DFT results

formula; space group; case; functional; V/N [Å³ per atom]
Ag2Cu3NiSn2; Pm; +1.5% biaxial strain in the (100) plane; PBE; 16.1